When tetragonal BFN (space group P4/mmm) (under 7.5 GPa pressure) is calculated with r²SCAN, the volume is 12.9 Å³/atom.